Simulation summary

With r2SCAN+U, we obtain for MgMnTaO6 in No. 102 a plasma frequency of 0.74 eV, a r.m.s. Fermi speed of 0.83 ×10⁵ m/s, a resistivity–mean free path product (ρλ) of 84.4 ×10⁻¹⁶ Ω m², a ħω_p,min of 0.23 eV, a maximum plasma frequency of 0.89 eV and a ρλ product along the best axis of 59.4 ×10⁻¹⁶ Ω m².
With r2SCAN+rVV10, we obtain for BaCuBiSb in No. 129 a plasma frequency of 4.84 eV, a r.m.s. Fermi speed of 7.13 ×10⁵ m/s, a resistivity–mean free path product (ρλ) of 17.7 ×10⁻¹⁶ Ω m², a ħω_p,min of 1.16 eV, a maximum plasma frequency of 5.86 eV and a ρλ product along the best axis of 12.3 ×10⁻¹⁶ Ω m².
Calculations on Ba6Au3IBr2 in No. 12 with r2SCAN+rVV10 yield a plasma frequency of 1.22 eV, a r.m.s. Fermi speed of 3.30 ×10⁵ m/s, a resistivity–mean free path product (ρλ) of 113 ×10⁻¹⁶ Ω m², a ħω_p,min of 0.55 eV, a maximum plasma frequency of 1.45 eV and a ρλ product along the best axis of 81.0 ×10⁻¹⁶ Ω m².
Calculations on V2Pd9Sn in No. 123 with r2SCAN yield a plasma frequency of 2.78 eV, a r.m.s. Fermi speed of 3.59 ×10⁵ m/s, a resistivity–mean free path product (ρλ) of 24.3 ×10⁻¹⁶ Ω m², a ħω_p,min of 1.22 eV, a maximum plasma frequency of 3.30 eV and a ρλ product along the best axis of 17.5 ×10⁻¹⁶ Ω m².
With r2SCAN, we obtain for Ba4Sr in R-3m a plasma frequency of 1.84 eV, a r.m.s. Fermi speed of 3.34 ×10⁵ m/s, a resistivity–mean free path product (ρλ) of 51.9 ×10⁻¹⁶ Ω m², a ħω_p,min of 1.78 eV, a maximum plasma frequency of 1.95 eV and a ρλ product along the best axis of 47.7 ×10⁻¹⁶ Ω m².
With r2SCAN, we obtain for Y3IrGe3 in No. 12 a plasma frequency of 2.49 eV, a r.m.s. Fermi speed of 3.15 ×10⁵ m/s, a resistivity–mean free path product (ρλ) of 27.4 ×10⁻¹⁶ Ω m², a ħω_p,min of 1.84 eV, a maximum plasma frequency of 2.77 eV and a ρλ product along the best axis of 20.6 ×10⁻¹⁶ Ω m².
Calculations on Sr2CdTcO6 in No. 2 with r2SCAN yield a plasma frequency of 0.29 eV, a r.m.s. Fermi speed of 0.74 ×10⁵ m/s, a resistivity–mean free path product (ρλ) of 470 ×10⁻¹⁶ Ω m², a ħω_p,min of 0.25 eV, a maximum plasma frequency of 0.32 eV and a ρλ product along the best axis of 398 ×10⁻¹⁶ Ω m².
With r2SCAN, we obtain for CaYIn2 in No. 225 a plasma frequency of 4.94 eV, a r.m.s. Fermi speed of 7.42 ×10⁵ m/s and a resistivity–mean free path product (ρλ) of 15.5 ×10⁻¹⁶ Ω m².
Calculations on Y3SeO7 in No. 20 with r2SCAN yield a plasma frequency of 1.43 eV, a r.m.s. Fermi speed of 2.64 ×10⁵ m/s, a resistivity–mean free path product (ρλ) of 67.0 ×10⁻¹⁶ Ω m², a ħω_p,min of 0.67 eV, a maximum plasma frequency of 2.24 eV and a ρλ product along the best axis of 28.4 ×10⁻¹⁶ Ω m².
With r2SCAN+rVV10, we obtain for BaSr2SbN in No. 123 a plasma frequency of 0.35 eV, a r.m.s. Fermi speed of 2.59 ×10⁵ m/s, a ħω_p,min of 0.34 eV, a maximum plasma frequency of 0.36 eV and a ρλ product along the best axis of 967 ×10⁻¹⁶ Ω m².
With r2SCAN+U, we obtain for V2MoF8 in No. 12 a plasma frequency of 0.40 eV, a r.m.s. Fermi speed of 0.34 ×10⁵ m/s, a resistivity–mean free path product (ρλ) of 107 ×10⁻¹⁶ Ω m², a ħω_p,min of 0.01 eV, a maximum plasma frequency of 0.54 eV and a ρλ product along the best axis of 63.8 ×10⁻¹⁶ Ω m².
With r2SCAN, we obtain for Sc6CP2Se3 in No. 12 a plasma frequency of 3.49 eV, a r.m.s. Fermi speed of 4.94 ×10⁵ m/s, a resistivity–mean free path product (ρλ) of 20.9 ×10⁻¹⁶ Ω m², a ħω_p,min of 2.79 eV, a maximum plasma frequency of 4.04 eV and a ρλ product along the best axis of 16.4 ×10⁻¹⁶ Ω m².
With r2SCAN+rVV10, we obtain for NiTeSe4 in No. 12 a plasma frequency of 2.39 eV, a r.m.s. Fermi speed of 3.36 ×10⁵ m/s, a resistivity–mean free path product (ρλ) of 31.0 ×10⁻¹⁶ Ω m², a ħω_p,min of 1.94 eV, a maximum plasma frequency of 2.82 eV and a ρλ product along the best axis of 22.7 ×10⁻¹⁶ Ω m².
With r2SCAN, we obtain for Pt8In2P in No. 123 a plasma frequency of 3.08 eV, a r.m.s. Fermi speed of 3.57 ×10⁵ m/s, a resistivity–mean free path product (ρλ) of 22.2 ×10⁻¹⁶ Ω m², a ħω_p,min of 2.43 eV, a maximum plasma frequency of 3.36 eV and a ρλ product along the best axis of 19.3 ×10⁻¹⁶ Ω m².
Calculations on Mn2FePd8 in No. 12 with r2SCAN yield a plasma frequency of 2.84 eV, a r.m.s. Fermi speed of 3.35 ×10⁵ m/s, a resistivity–mean free path product (ρλ) of 22.7 ×10⁻¹⁶ Ω m², a ħω_p,min of 2.68 eV, a maximum plasma frequency of 3.05 eV and a ρλ product along the best axis of 20.1 ×10⁻¹⁶ Ω m².
Calculations on 1T-MoS2 in No. 164 with r2SCAN+rVV10 yield a plasma frequency of 3.31 eV, a r.m.s. Fermi speed of 4.46 ×10⁵ m/s, a resistivity–mean free path product (ρλ) of 21.0 ×10⁻¹⁶ Ω m², a ħω_p,min of 1.96 eV, a maximum plasma frequency of 3.81 eV and a ρλ product along the best axis of 16.0 ×10⁻¹⁶ Ω m².